compound, symmetry, system, functional, ionization potential [eV], expt.
cubic LiCa₄B₃N₆ (100) surface, Im-3m, -, r2SCAN meta-GGA, 2.36, -
tetragonal AgZn₂AlS₄ (102) surface, I-42m, -, r2SCAN meta-GGA, 6.07, -
tetragonal HgNi₂O₄ (001) surface, I4₁/amd, -, r²SCAN+U+rVV10, 6.17, -
rhombohedral ZnAlAsS (11-20) surface, R3m, -, r²SCAN+rVV10, 5.76, -
monoclinic C₂HN₇O₆ (010) surface, P2₁/c, -, r²SCAN+rVV10, 8.80, -
monoclinic ZnIn₂TeS₃ (001) surface, P2/m, -, r²SCAN+rVV10, 5.88, -
m-GaTe (20-1) surface, -, -, r²SCAN+rVV10, 5.17, GaTe (C2/m): ionisation energy 4.95 eV
orthorhombic Ca₃MgTe₄ (201) surface, Cmmm, -, r²SCAN+rVV10, 4.98, -
Ba2MnTe3, Pnma, (101) surface, r²SCAN+rVV10, 3.48, -
orthorhombic BaAg₂SnTe₄ (010) surface, I222, -, r2SCAN meta-GGA, 5.26, -
monoclinic Y₂O₂(O₂), C2/m, (11-1) face, r2SCAN meta-GGA, 5.33, -
tetragonal Cs₃IrF₇ (100) surface, P4/mbm, -, r2SCAN meta-GGA, 5.02, -